Calculated properties

formula; space group; method; energy of mixing from HfH2Se2 and HfH2S2 in the C2/m structure [meV/atom]
HfH2SeS; C2/m; RPA@r²SCAN; 3.936